Simulation summary

rev-vdW-DF2//r²SCAN+rVV10 gives the removal of one surface atom as CO2(g) on diamond(100)-(2×1), with one H on each dimer atom, after adsorbing 2.0 O per nm² (1.01 nm² cell) (remark: not checked against measurements; a rebuilt layer, which a real surface needn't reach; an upper bound) an E_rem, lowest value among the sites found, any ligands sourced from the surface of 1.96 eV.
HSE gives a near-interface V_As at the cation-terminated In0.5Ga0.5As(001)/Al2O3 interface (2.0 Å into the In0.5Ga0.5As from interface 1, the upper cation-terminated (001) face of In0.5Ga0.5As against Al2O3, at a site bonded to 2 Ga + 2 In) (remark: one site in one model; one charge is only metastable; includes a wider rearrangement of the stack; this method missed its lab check; includes rebonding) a Franck–Condon (vertical) charge transition level, +2 → +1, above the In0.5Ga0.5As valence band edge of 0.60 eV, a relaxation energy after the vertical transition from charge +2 to +1 of 1.69 eV and a ΔQ (+2/+1) of 56.1 amu^½ Å.
r²SCAN molecular dynamics predicts that the recoil ejection of F from the surface of pristine Ge(100) in the p(2×2) buckled-dimer reconstruction after an uptake of 15.6 F atoms nm⁻² (kick along the outward normal to the F atom, which has 1 F-Ge bond to the surface and is outermost, 1.28 nm² cell at 0 K) (remark: this method missed its lab check on differences between elements' cohesive energies; from the kinematics of one elastic head-on hit from behind, so not a sputtering threshold) has an E_min for He ions to deliver the threshold recoil of 11.1 eV, an E_min for Ne ions to deliver the threshold recoil of 6.41 eV, an E_min for Ar ions to deliver the threshold recoil of 7.33 eV, an E_min for Kr ions to deliver the threshold recoil of 10.6 eV, an E_min for Xe ions to deliver the threshold recoil of 14.5 eV and a min. e-beam energy for threshold recoil of 52.7 keV.
r²SCAN gives vacancy-assisted Sc migration in OsAl (Pm-3m, No. 221) (starting from Sc on Os's site and a vacancy of Os, whose lowest pair has Sc moved to Al's site) (remark: not checked against measurements; the host rearranges differently round the pair and the lone vacancy) a solute–vacancy binding energy (positive = attractive) of 0.22 eV.
HSE06+D3(BJ) predicts that V_O near the a-HfO2/1L-WSe2 interface (5.2 Å into the amorphous HfO2 from interface 1, at a site bonded to 4 Hf) (remark: one site in one model) has a net spin moment of the cell at charge +2 of 0.00 Bohr magnetons and a nearest Hf–Hf spacing across the vacancy for q = +2 of 3.40 Å.
r²SCAN+rVV10 with HSE06 band edges predicts that an Ar interstitial defect (Ar_i) in In3AlAs4 (P-43m, No. 215) (an ordered alloy, in the growth that favours it most, with chemical potentials relative to the elements of 0 eV for Ar) (remark: a lower state may be missing; the defect may not keep this charge in a larger cell; not checked against measurements) has a formation energy (charge +3, Fermi level at VBM) of 3.84 eV.
r²SCAN with HSE06 band edges predicts that Sn on Zn's site in MgZn7Se8 (F-43m) (an ordered alloy, on the 4b site with 4 Se neighbours at a mean 2.47 Å) (remark: the host's gap may be too narrow) has a charge-state transition level (2+/+) referenced to the VBM of 1.09 eV, a charge-state transition level (2+/+) under the CBM of 1.40 eV, a charge-state transition level (+/0) referenced to the VBM of 1.52 eV and a charge-state transition level (+/0) under the CBM of 0.98 eV.
HSE gives interstitial H next to interstitial O in beta-Ga2O3 (C2/m) (net spin 1 μB at charge 0 and 0 μB at charge -1, in a metastable form at charge 0) (remark: one charge is never the lowest (negative U); the carrier changes its orbital on the way; the host also self-traps holes; such barriers missed their lab check, and real ones can be far lower) an Eb (Marcus), hole capture, q = -1 of 0.00 eV.